Computed values

AlInS₂Se (Cc)
functional: LDA
remark: doubtful: it includes the strain energy of another functional's geometry
E_mix (ref. In₂S₂Se and Al₂S₂Se, both I41md): -5.393 meV atom⁻¹

ordered Al₁.₅In₀.₅S₂Se (Cm)
functional: optB88-vdW
E_mix (ref. In₂S₂Se and Al₂S₂Se, both I41md): -1.737 meV atom⁻¹

ordered Al₀.₅In₁.₅S₂Se (Cm)
functional: LDA
remark: doubtful: it includes the strain energy of another functional's geometry
E_mix (ref. In₂S₂Se and Al₂S₂Se, both I41md): -3.352 meV atom⁻¹